Task: estimate the HSE06-D3(BJ)//r2SCAN+rVV10 result for the reaction O-In(acac)2* + H2O → O-In(OH)(acac)* + Hacac (co-reactant's ligand exchange; following O-H* + In(acac)3 → O-In(acac)2* + Hacac; the grafted In is bonded to one O and one OH of the surface) on hydroxylated rutile SnO<sub>2</sub>(110) with 4.7 terminal OH and 4.7 bridging OH per nm² (1.29 nm² slab cell) (remark: not checked against measurements; sensitive to the slab's thickness).
Answer: binding energy before reaction (negative if bound) -0.74 eV and reaction energy for the lowest-energy site found, between separated reactants and separated products 0.51 eV

Task: estimate the HSE06-D3(BJ)//r2SCAN+rVV10 result for the reaction O-Al(iBu)2* + H2O → O-Al(iBu)(OH)* + isobutane (co-reactant's ligand exchange; following O-H* + Al(iBu)3 → O-Al(iBu)2* + isobutane; the grafted Al is bonded to one O and one OH of the surface) on hydroxylated α-cristobalite SiO<sub>2</sub>(101) (single silanols, 4.9 OH/nm²) (periodic cell with a 1.63 nm² cross section) (remark: not checked against measurements; includes a rearrangement of the surface).
Answer: initial-state adsorption energy ΔE<sub>ads</sub> (negative if energetically favourable) -0.93 eV

Task: estimate the RPBE//r2SCAN+rVV10 result for the etch step (*Si)Si(OH)3 + H2O(g) → *SiH + Si(OH)4(g) (H2O breaking the last Si-Si back bond; once the site has reacted with 2 H2O) on H-covered Si<sub>0.5</sub>Ge<sub>0.5</sub>(100) surface (2×1, 1 H on each dimer atom) (on the Si atom starting with three Si–O bonds (1.63, 1.64, 1.64 Å) and one Si–Si bond (2.35 Å), rupture of the 2.35 Å bond, 1.22 nm² per cell) (remark: not checked against measurements; one random arrangement of the alloy).
Answer: binding energy of the reactant to the surface (negative if bound) -0.19 eV

Task: estimate the RPBE//r2SCAN+rVV10 result for the reaction H2O(g) + Cl* → OH* + HCl(g) (exchange with a surface group; the molecule's H atom bonds to the surface group's Cl atom, and the rest of the molecule stays on the surface) at a surface Ga atom on otherwise clean GaN(10-10) surface (adjacent N-H group, surface supercell of 1.32 nm²) (remark: not checked against measurements).
Answer: binding energy before reaction (negative if bound) -1.07 eV and reaction energy from separated reactants to separated products 0.98 eV

Task: estimate the HSE06-D3(BJ)//r2SCAN+rVV10 result for the reaction AlCl3(g) → AlCl2* + Cl* (dissociative adsorption; AlCl2 goes to the N rest atom and Cl to the Al adatom) at an adatom and the nearest rest atom (bare Al and bare N) on clean 2×2-reconstructed AlN(000-1) with aluminum adatoms (periodic cell with a 1.00 nm² cross section) (remark: not checked against measurements).
Answer: initial-state adsorption energy ΔE<sub>ads</sub> (negative if energetically favourable) -5.75 eV and product energy relative to the isolated reactants -6.56 eV

Task: estimate the RPBE//r2SCAN+rVV10 result for the reaction H(g) + CH3* → CH4(g) (abstraction by a radical) at a surface C atom at a step's edge on otherwise H-covered 4H-SiC(0001) with bilayer steps (a neighbouring C bears H, 2.62 nm² cell) (remark: not checked against measurements).
Answer: binding energy before reaction (negative if bound) 0.10 eV, ΔE<sub>rxn</sub> from the separated reactants to the adsorbed products, prior to desorption -1.78 eV and E<sub>des</sub> of the gaseous product -0.09 eV

Q: What does rev-vdW-DF2//r2SCAN+rVV10 give for the ligand transfer F* + TiBr4 → Br* + TiFBr3, which hands Br to a top Zn atom (originally bonded to 4 F and 1 O) on fluorinated w-ZnO(10-10) (11.9 F/nm²) (lateral cell area of 1.34 nm²) (remark: not checked against measurements; a ligand has nearly transferred in the adsorbed state; the surface is metastable, as it has a lower form)?
A: The initial-state adsorption energy E<sub>ads</sub> (negative values indicate binding) is -0.98 eV.

Q: What does HSE06-D3(BJ)//r2SCAN+rVV10 give for the reaction AsH3(g) + Cl* → AsH2* + HCl(g) (exchange with a surface group; the molecule's H atom bonds to the surface group's Cl atom, and the rest of the molecule stays on the surface) at a surface Ga atom on GaP(001) in its 2×4 mixed-dimer structure, otherwise bare (H adsorbed on a neighboring P atom, simulation cell of 2.36 nm²) (remark: not checked against measurements; includes a rearrangement of the surface; that state lies past the path's highest saddle)?
A: The initial-state adsorption energy ΔE<sub>ads</sub> (negative if energetically favourable) is -1.10 eV.

Q: What does rev-vdW-DF2//r2SCAN+rVV10 give for the etch step *Ti + *OH + HCl(g) → *Ti-Cl + H2O(g) (HCl turning OH into H2O; once the site has reacted with 1 HCl) on adsorbate-free anatase TiO<sub>2</sub>(001) (lateral cell area of 1.28 nm²) (remark: not checked against measurements; the surface is metastable, as it has a lower form)?
A: The initial-state adsorption energy E<sub>ads</sub> (negative values indicate binding) is -0.27 eV.

Task: estimate the RPBE//r2SCAN+rVV10 result for the reaction SiMe3(NHSiMe3) → SiMe3* + NHSiMe3* (dissociative adsorption) on bare Si(100) surface, p(2×2) buckled-dimer reconstruction (periodic cell with a 1.18 nm² cross section) (remark: not checked against measurements).
Answer: initial-state adsorption energy ΔE<sub>ads</sub> (negative if energetically favourable) 0.71 eV and product energy relative to the isolated reactants -1.01 eV

Q: What does RPBE//r2SCAN+rVV10 give for the reaction Ge-H* + ZrCp(NMe2)3 → Ge-Zr(C5H5)(NMe2)2* + HNMe2 (ligand exchange on a hydrogen-ended surface) on Ge(100)-2×1 with both atoms of every dimer capped by a single H (1.28 nm² slab cell) (remark: not checked against measurements)?
A: The binding energy before reaction (negative if bound) is 0.63 eV, the reaction energy from separated reactants to separated products is 0.28 eV, the ΔE<sub>rxn</sub> from the separated reactants to the adsorbed products, prior to desorption is 0.78 eV and the E<sub>des</sub> of the gaseous product is -0.50 eV.

Task: estimate the rev-vdW-DF2//r2SCAN+rVV10 result for the reaction AsH3(g) + Cl* → AsH2* + HCl(g) (exchange with a surface group; the molecule's H atom bonds to the surface group's Cl atom, and the rest of the molecule stays on the surface) at a surface Ga atom at the trench's edge on otherwise clean GaAs(001)-β2(2×4) surface (adjacent As-H group, surface supercell of 2.55 nm²) (remark: not checked against measurements).
Answer: binding energy before reaction (negative if bound) -0.56 eV, reaction energy from separated reactants to separated products 0.43 eV, ΔE<sub>rxn</sub> from the separated reactants to the adsorbed products, prior to desorption 0.12 eV and E<sub>des</sub> of the gaseous product 0.30 eV

Task: estimate the RPBE//r2SCAN+rVV10 result for the ligand transfer F* + AlH(CH3)2 → H* + AlF(CH3)2, which hands H to a top Al atom (originally bonded to 5 F) on α-AlF3(01-12) at its fivefold site (1.92 nm² cell) (remark: not checked against measurements).
Answer: initial-state adsorption energy E<sub>ads</sub> (negative values indicate binding) -1.50 eV, reaction energy from the separated reactants to the separated products 0.07 eV, ΔE<sub>rxn</sub> (separated reactants → adsorbed products, before desorption) -1.36 eV and desorption energy (E<sub>des</sub>) of the gas-phase product 1.43 eV

Q: What does HSE06-D3(BJ)//r2SCAN+rVV10 give for the reaction O-Al(OMe)2* + H2O → O-Al(OH)(OMe)* + MeOH (co-reactant's ligand exchange; following O-H* + Al(OMe)3 → O-Al(OMe)2* + MeOH; the grafted Al is bonded to one O and two OH of the surface) on hydroxylated α-Al<sub>2</sub>O<sub>3</sub>(0001), with 15.3 bridging OH per nm² (periodic cell with a 1.37 nm² cross section) (remark: not checked against measurements)?
A: The initial-state adsorption energy ΔE<sub>ads</sub> (negative if energetically favourable) is -0.63 eV, the reaction energy from separated reactants to separated products is 0.07 eV, the net energy change from isolated reactants to isolated products at the most favorable site examined is -0.04 eV, the energy of the adsorbed products relative to the separated reactants, prior to desorption is -0.32 eV and the desorption energy E<sub>des</sub> of the gaseous product is 0.39 eV.

Q: What does HSE06-D3(BJ)//r2SCAN+rVV10 give for the ligand transfer O* + GeF4 → O-GeF3* + F*, which hands F to a top Hf atom (originally bonded to 6 O) on adsorbate-free m-HfO<sub>2</sub>(-111) (lateral cell area of 1.31 nm²) (remark: not checked against measurements)?
A: The initial-state adsorption energy E<sub>ads</sub> (negative values indicate binding) is -2.67 eV and the ΔE<sub>rxn</sub> (separated reactants → product) is -2.62 eV.

Task: estimate the rev-vdW-DF2//r2SCAN+rVV10 result for the etch step *InCl + Cl2(g) → *InCl-Cl + Cl (on 1 As), where Cl is shared with In (Cl2 splitting its Cl-Cl bond; once the site has reacted with 1 Cl2) on bare InAs(110) surface (lateral cell area of 1.57 nm²) (remark: not checked against measurements).
Answer: initial-state adsorption energy E<sub>ads</sub> (negative values indicate binding) -0.54 eV and ΔE<sub>rxn</sub> (separated reactants → product) -2.30 eV